Crystal; Space group; System; Functional; Remark; Result
reactant-side complex (gas-phase insertion, TaF5 + SiHCl → Ta(SiHClF)F4); -; in the singlet electronic state; PW6B95-D3(BJ)//ωB97X-D3(BJ); not checked against measurements; enthalpy at 298 K relative to the separated reactants -85.0 kJ/mol
α-cristobalite SiO2(101) at a hydroxyl coverage of 4.9 nm⁻² (one OH per silanol Si); -; "reaction O-SiH(NMe2)2* + tBuOH → O-SiH(NMe2)(OtBu)* + HNMe2 (co-reactant's ligand exchange; following O-H* + SiH(NMe2)3 → O-SiH(NMe2)2* + HNMe2; the grafted Si is bonded to one O of the surface), lateral cell size 1.63 nm²"; r²SCAN+rVV10; not checked against measurements; "adsorption energy before reaction (negative if bound) -0.89 eV; reaction energy (from the separated reactants to the separated products) -0.44 eV; reaction energy (from the separated reactants to the separated products, at the best site found) -0.63 eV; reaction energy (from the separated reactants to the adsorbed products, before desorption) -0.85 eV; desorption energy of the gaseous product 0.41 eV"
ZnSe; -; Ag_Zn defect, most stable configuration of each charge state; HSE; not checked against measurements; "transition level above the valence band top at a hydrostatic volume change of -1.5% (0/-1) 0.388 eV; transition level above the valence band top at a hydrostatic volume change of +1.5% (0/-1) 0.378 eV; transition level above the valence band top at -2% biaxial strain in the (001) plane in the most favourable orientation (0/-1) 0.382 eV; transition level above the valence band top at +2% biaxial strain in the (001) plane in the most favourable orientation (0/-1) 0.373 eV; transition level above the valence band top at -1% strain under uniaxial stress along [110] in the most favourable orientation (0/-1) 0.374 eV; transition level above the valence band top at +1% strain under uniaxial stress along [110] in the most favourable orientation (0/-1) 0.381 eV"
the aqueous oxidation of the Si-H bond of Si-H at a corner of a ten-atom cage cut from silicon and capped with H, as on a (111) face (a cluster model of silicon) by H2O2 with NH3; -; 3 further explicit waters, etchant at 1 mol/L, its parts already together, multistep oxidation; ωB97M-V/SMD//B3LYP-D4; this method missed its lab check; "electronic energy of the reactant complex relative to the separated reactants -29.1 kJ/mol; electronic energy of the first transition state relative to the separated reactants (Si-O forms) -0.9 kJ/mol; electronic energy of the intermediate relative to the separated reactants (adduct) -10.6 kJ/mol; electronic energy of the product complex relative to the separated reactants -444.7 kJ/mol"
carbon vacancy near the interface of SiO2 with the two polar faces of 4H-SiC in model 3; -; SiO2 on C-face 4H-SiC(000-1), interface 2, 0.7 Å deep in the 4H-SiC, site with 4 Si neighbours; r²SCAN; "one site in one model; a metastable level in HSE06; the defect moves or rebonds away from this site; not converged with the cell's size; the same calculation in HSE06 missed its lab check"; transition level above valence band of 4H-SiC (+2/+1) 2.36 eV
AlP (F-43m) at a substitutional C doping level of 7.6×10²⁰ cm⁻³ (P-site dopant fraction x = 3.12%); -; periodic dopants in charge state q = 0, undoped lattice parameters from r2SCAN, w/o SOC; LAK on r²SCAN geometries; the same calculation in HSE06 missed its lab check; "optical effective mass of the holes 0.686 m_e; unscreened plasma energy 1.24 eV"
substitutional Zn at the Ti site 5.1 Å below the Si/Ti-terminated Ti5Si3(0001) surface; -; -; BEEF-vdW on rescaled rev-vdW-DF2 geometries; the same calculation in rev-vdW-DF2 missed its lab check on pure metals; substitution energy (Zn taken from solid Zn, Ti returned to solid Ti) 1.76 eV
nitrogen substituting for oxygen near the interface of amorphous Al2O3 on amorphous InGaZn4O7; -; at a depth of 1.0 Å in amorphous InGaZn4O7 from interface 1, with 1 Al, 2 Ga and 1 Zn nearest neighbors; HSE; "one site in one model; shallow levels aren't counted; a nearby site is lower; a lower state of another sort isn't counted; includes a wider rearrangement of the stack; a more oxidized form may be more stable"; "stable charge with the Fermi level at the VBM of amorphous InGaZn4O7 5 e; stable charge with the Fermi level at the CBM of amorphous InGaZn4O7 -1 e"
fluorinated anatase TiO2(001) (4.7 terminal F per nm²) with 1.6 HF per nm² adsorbed on it; -; A = 1.28 nm² per surface cell; r²SCAN+rVV10; a rebuilt layer, which a real surface needn't reach; "mean Bader charge before the modification (surface O bonded to 2 H of the added atoms) -1.08 e; mean Bader charge after the modification (surface O bonded to 2 H of the added atoms) -1.22 e; mean length of the intact back bonds to Ti before the modification (surface O bonded to 2 H of the added atoms) 1.786 Å; mean length of the intact back bonds to Ti after the modification (surface O bonded to 2 H of the added atoms) 2.117 Å"
short-circuited stack of SrO-ended SrRuO3(001) bottom electrode, tetragonal P4mm PbTiO3 (001) film and SrO-ended SrMoO3(001) top electrode; -; 17 cation planes thick, ending in TiO2, cubic perovskite SrRuO3 and cubic perovskite SrMoO3 strained to fit the film, abrupt single-domain model, polarized away from the top interface, reached by spontaneous reversal from the opposite polarity, planes counted from the interface that the polarization points away from; r²SCAN+rVV10; not checked against measurements; "out-of-plane polar cation-anion offset in cation plane 7 0.25 Å; out-of-plane polar cation-anion offset in cation plane 8 0.31 Å; out-of-plane polar cation-anion offset in cation plane 9 0.25 Å; out-of-plane polar cation-anion offset in cation plane 10 0.32 Å; out-of-plane polar cation-anion offset in cation plane 11 0.25 Å; out-of-plane polar cation-anion offset in cation plane 12 0.31 Å"
Ge-doped SrZrO3 perovskite (1 Ge replacing Zr per 8 f.u.); -; P-1 phase, no external stress, a ≤ b ≤ c in pseudocubic notation; LDA; the same calculation in PBEsol on the r2SCAN+rVV10 structure missed its lab check; "optical permittivity along a 4.62; optical permittivity along b 4.64; optical permittivity along c 4.65"
TaCl adsorbed on Si-terminated TaSi2(10-12) precovered with 5.2 Cl per nm²; -; 1.53 nm² cell; RPBE//rev-vdW-DF2; "the same calculation in rev-vdW-DF2 missed its lab check on clean surfaces; the layer rearranges into a higher form than its reference, and a lower one may exist"; "formation energy (against Ta(s), HCl(g) and H2(g)) -1.28 eV; change in adsorption energy from the clean surface (positive if weaker) 0.34 eV"
GeAsSe; #52; Si_i defect; HSE; -; distance from the Si atom to its nearest neighbour, Se (charge -2) 2.17 Å
(0001)-oriented wurtzite Al0.67Sc0.33N between shorted (110)-oriented palladium electrodes; -; single-domain ordered alloy film of 8 cation planes, less abundant cation in zigzag chains, atomically sharp contacts to fcc palladium strained to the film, first plane at the interface P points away from; r²SCAN+rVV10; "not checked against measurements; the electrode is strained by up to 5.6%; an electrode reconstructed"; "mean cation Bader charge in cation plane 7 2.23 e; mean cation Bader charge in cation plane 8 2.16 e"
Nb4N3; I4/mmm; Mo migration by the vacancy mechanism, on Nb's site, paired with a vacancy of Nb; RPBE on r²SCAN geometries; "not checked against measurements; activation energies built on it missed their lab check"; "migration barrier (within the (001) plane) 3.39 eV; upper bound on the migration barrier (in all three dimensions) 4.20 eV; top of the highest hop in which the guest moves (above the lowest guest-vacancy pair) 3.02 eV"
F-saturated 4H-SiC(000-1), where each top C atom holds one F; -; etch step (*Si)3CF + F(g) → (*Si)2CF2 + *Si• (F• breaking the C-Si back bond, from the C side), A = 0.98 nm² per surface cell; r²SCAN+rVV10; on the hexagonally stacked one of this polytype's two terraces; zero-point correction to the adsorption energy before reaction 0.01 eV
O loss from WO2Cl2* to give WOCl2* and O* on the Si-terminated (112) facet of tetragonal-phase WSi2 already carrying 5.6 I adatoms per nm²; -; lateral cell area: 1.24 nm²; optB88-vdW//rev-vdW-DF2; "the same calculation in rev-vdW-DF2 missed its lab check on clean surfaces' barriers; the surface itself rearranges; counts from the reactant's rearranged layer; the top may be too high, as its layer is in a higher form than the reactant's; may include a further rebuilding of the surface"; "energy of the transition state relative to the gas-phase reactant -0.54 eV; energy of the transition state less that on the clean surface, both relative to the gas 1.41 eV"
polar orthorhombic (Pca21) HfO2 with Lu on 6.25% of the cation sites and compensating vacancies on 1.56% of the O sites; -; (111) film at 0% biaxial strain, one quasi-random Hf30Lu2O63 cell, uniform polarization reversal through the tetragonal structure; r²SCAN+rVV10; -; "mean travel of the anions relative to the cations 0.542 Å; effective charge of an anion over its travel -1.95 e"
Pca2₁ Hf0.5Zr0.5O2 with 3.12% Sc on cation sites and 1.56% H on anion sites; -; fully relaxed, one Zr16Hf15ScO63H SQS, uniform shift-across (SA) switching path through Pbcm, O passing through the cation planes; r²SCAN+rVV10; not checked against measurements; "switching barrier 143.8 meV per formula unit; energy of the reversed state relative to the start, with the dopants left in place 0.7 meV per formula unit; spontaneous polarization (half the charge switched along c) 66.8 μC/cm²"
GaAs; #216; Ge_Ga at the Ga core of the 90° Shockley partial dislocation, Burgers vector 1/6⟨112⟩, line along ⟨110⟩, glide plane (111), core structure: glide set, with the double-period reconstruction, one defect per 16.0 Å of line; HSE06 on r²SCAN geometries; not checked against measurements; "most stable charge state (at the core, Fermi level at mid-gap) 1 e; most stable charge state (in the bulk, Fermi level at mid-gap) 1 e"
β-PbF2(111); -; reaction Pb* + 2 F* + 2 HI(g) → Pb vacancy + PbI2(g) + 2 HF(g) at a top Pb atom (originally bonded to 7 F), 1.35 nm² cell; rev-vdW-DF2//r²SCAN+rVV10; "r2SCAN+rVV10 missed its lab check on which materials etch; may include a rearrangement of the surface; the vacancy's form may be peculiar to r2SCAN+rVV10"; overall reaction energy per atom removed 2.01 eV
amorphous HfO2 with 6.7 OH per nm²; -; "O atom (bonded to C; one of 2 alike) of intact adsorbed Co(CO)3(NO), coverage 0.84 per nm²"; HSE06 ΔSCF on r²SCAN+rVV10 geometries; "not checked against measurements; one small patch, and a learned potential made the glass; less sure, as electrons probably drifted into a level that the hole pulls down"; core-level O 1s binding-energy shift (relative to O bonded to C in gaseous Co(CO)3(NO)) -0.88 eV
amorphous In-Ga-Zn oxide (In:Ga:Zn = 5:1:3); -; "O atom (bonded to 2 In and 2 Zn; 3.41 Å from the defect) at an O vacancy (charge +2; the missing O was bonded to 2 In and 2 Zn; nearest metals Zn at 1.8 Å, Zn at 2.0 Å, In at 2.4 Å, In at 2.4 Å and Ga at 3.1 Å)"; r²SCAN; "such values missed their lab check; a learned potential made the glass; includes a lasting rearrangement of the glass"; "quadrupole coupling C_Q of ¹⁷O -2.16 MHz; field-gradient asymmetry η 0.78"
reaction NiCp(NO)* → Ni(Cp)* + NO* on Si-terminated NiSi2(111) precovered with 7.8 Cl per nm²; -; lateral cell area: 1.15 nm²; rev-vdW-DF2; "this method missed its lab check on clean surfaces' barriers; the surface itself rearranges; the layer rearranges into a higher form than its reference, and a lower one may exist; any barrier to entering the layer is left out; only an estimate, as no saddle converged"; energy of the transition state relative to the gas-phase reactant 0.71 eV